ordered BaHf0.5Zr0.5O3 [P4/mmm], +2.25% uniaxial strain along [001] / DFT (PBEsol) (remark: doubtful) / longest distance from Hf to its first shell of neighbours 2.116 Å
HfSnS4 [C2/m], -1.2% uniaxial strain along [001] / PBE+D3(BJ) / longest distance from Hf to its first shell of neighbours 2.574 Å / mean transverse strain 0.307 %
NbZrHfN3 [Imm2] / DFT (PBEsol) / longest distance from Hf to its first shell of neighbours 2.229 Å
ordered Hf0.5Zr0.5O2 [Pc] / DFT (PBEsol) / longest distance from Hf to its first shell of neighbours 2.221 Å
Zr2HfCN2 [Imm2] / DFT (PBEsol) / longest distance from Hf to its first shell of neighbours 2.283 Å
ordered Hf0.5Zr0.5TaSi2 [Pmm2] / r2SCAN meta-GGA / longest distance from Hf to its first shell of neighbours 3.040 Å
PtCoHf2Si4 [Pm], +4.5% biaxial strain in the (001) plane / DFT-LDA / longest distance from Hf to its first shell of neighbours 3.249 Å / strain normal to the (001) plane -4.059 %
Hf4C3N [Cmmm] / DFT (PBEsol) / longest distance from Hf to its first shell of neighbours 2.298 Å